First-principles data

Mn₃Zn (P4/mmm) by r2SCAN with spin–orbit coupling -> magnetic anisotropy energy density -0.048 MJ/m³, magnetic anisotropy energy (MAE) -0.0058 meV per magnetic atom
Ti₄Fe₃Co (Pmmm) by DFT-r2SCAN -> slope of ln(magnetic moment) vs. ln(volume) 7.15
Hf₂RhIrAs₂ (Pm), carbon-on-arsenic substitution (C_As), on the 1b lattice site at 0.12, 0.5, 0.88 by DFT-HSE06 (remark: further charges may be stable) -> E(+/-) - E_VBM 0.14 eV, E_CBM - E(+/-) 0.42 eV
bismuth scandate (R3c), iron-on-scandium substitution (Fe_Sc), under the most favorable growth conditions for the defect by r2SCAN with HSE06 band edges (remark: further charges may be stable) -> E_f(q = +1, EF = E_VBM) -0.98 eV, E_f(q = 0, EF = E_VBM) 0.16 eV
La₁₂Co₆Au (Im3̄) by DFT-r2SCAN -> Curie-Weiss temperature θCW 148 K
amorphous SnO2, Mn on Sn's site, mean over sites by DFT-r2SCAN (remark: the same calculation in HSE06 failed its lab check; a learned potential made the glass) -> E(0/-) - E_VBM 1.71 eV
SrZrSi₃O₉ (P6̄c2) by DFT-r2SCAN -> polaron mass for electrons 2.0 m₀
C₆H₆CoN₈O₄ (C2/c) by r2SCAN+rVV10 -> 3d orbital population per Co atom (occupied states) 7.2, cobalt 3d band centre (filled states only, valence band top at zero) -1.83 eV, 2p orbital population per C atom (occupied states) 2.2, carbon 2p band centre (filled states only, valence band top at zero) -6.91 eV, 2p orbital population per O atom (occupied states) 4.7, oxygen 2p band centre (filled states only, valence band top at zero) -4.60 eV
CaFeCoAs₂ (I4̄m2) by r2SCAN with spin–orbit coupling -> Fe orbital magnetic moment (spin quantization axis along [1 1̄ 0]) 0.080 Bohr magnetons, orbital magnetic moment of iron with spins along c 0.053 Bohr magnetons
AuIn2Te (Pmn21), 197Au Mössbauer spectrum by r2SCAN+rVV10 -> nuclear quadrupole splitting of Au -2.13 mm/s, EFG Vzz (Au) -20.1 ×10²¹ V/m², asymmetry parameter η of the Au EFG tensor 0.04
cubic ZrMo₂(100) with a tetragonal NbP(001) overlayer by r2SCAN+rVV10 (remark: the work of separation and contact potential missed their lab checks) -> W_sep 3.80 J/m², contact potential difference (CPD) 0.66 eV
Y₁₀IrSb₅ (Pmc2₁), 193Ir nuclear gamma resonance (NGR) spectrum by r2SCAN+rVV10 -> nuclear quadrupole splitting of Ir 1.29 mm/s, EFG Vzz (Ir) 7.30 ×10²¹ V/m², asymmetry parameter η of the Ir EFG tensor 0.97
diindium triselenide (Cc) by r2SCAN+rVV10 -> In a-axis RMS displacement at 298 K 0.128 Å, square root of the b-axis mean-square displacement of In at 298 K 0.129 Å, root mean square atomic displacement (In, ∥ c, 298 K) 0.123 Å, Se a-axis RMS displacement at 298 K 0.127 Å, square root of the b-axis mean-square displacement of Se at 298 K 0.128 Å, root mean square atomic displacement (Se, ∥ c, 298 K) 0.137 Å
TaFeCoAl (F-43m) by r2SCAN with spin–orbit coupling -> orbital magnetic moment of iron with spins along c 0.037 Bohr magnetons, orbital contribution to the Fe magnetic moment with spins oriented along the a axis 0.029 Bohr magnetons
Mg3AuZn (Imma) by DFT-r2SCAN -> EFG Vzz (Au) -9.00 ×10²¹ V/m², asymmetry parameter η of the Au EFG tensor 0.47, Au NQCC (absolute value) 119 MHz, highest Au NQR frequency 61.7 MHz
CsZr₂(AsO₄)₃ (R3̄c), at T = 300 K by DFT-r2SCAN -> lattice thermal conductivity (kL) 1.6 W/(m·K), kL (no isotope scattering) 1.6 W/(m·K), lattice thermal diffusivity 0.84 mm²/s, anharmonic phonon line width in % of frequency (heat-capacity-weighted average) 3.3
orthorhombic CuS (Cmcm) by r2SCAN with spin–orbit coupling (remark: The undoped crystal's own electrons and holes change the coefficient by 10 μV/K or more up to 10²¹ per cm³ at 300 K, up to 10²¹ at 600 K and up to 10²¹ at 900 K, and the second set's often at heavier doping and lower temperature too. Those values hang on the overlap, and on giving electrons and holes the same relaxation time. r2SCAN can close a real gap. HSE06 gives these bands no gap) -> Sc (undoped, 300 K) 8 μV/K
RhPt₆Sn (P4/mmm) by r2SCAN with spin–orbit coupling -> magnetic anisotropy energy density -1.60 MJ/m³, magnetic anisotropy energy (MAE) -1.3 meV per magnetic atom
SrLaIr (P2₁/m), 193Ir nuclear gamma resonance (NGR) spectrum by DFT-r2SCAN -> nuclear quadrupole splitting of Ir -0.66 mm/s, EFG Vzz (Ir) -4.24 ×10²¹ V/m², asymmetry parameter η of the Ir EFG tensor 0.29
strontium tungstate (P4/nbm), niobium-on-tungsten substitution (Nb_W), under the most favorable growth conditions for the defect by r2SCAN with HSE06 band edges -> formation energy for EF in the middle of the band gap 0.71 eV
LaRhPtGa2 (P4/nmm) by DFT-r2SCAN -> EFG Vzz (Pt) 10.0 ×10²¹ V/m², asymmetry parameter η of the Pt EFG tensor 0.00
Ta₄FeCu (P4/mcc) by r2SCAN with spin–orbit coupling -> orbital contribution to the Ta magnetic moment with spins oriented along the a axis 0.004 Bohr magnetons
AgGaSeS (Cc) by DFT-r2SCAN -> Se a-axis RMS displacement at 298 K 0.111 Å, square root of the b-axis mean-square displacement of Se at 298 K 0.111 Å, root mean square atomic displacement (Se, ∥ c, 298 K) 0.134 Å, S a-axis RMS displacement at 298 K 0.113 Å, square root of the b-axis mean-square displacement of S at 298 K 0.113 Å, root mean square atomic displacement (S, ∥ c, 298 K) 0.104 Å
Cr₅MnIr₆ (Immm) by DFT-r2SCAN -> EFG Vzz (Mn) -0.80 ×10²¹ V/m², asymmetry parameter η of the Mn EFG tensor 0.36, Mn NQCC (absolute value) 6.41 MHz, highest Mn NQR frequency 1.88 MHz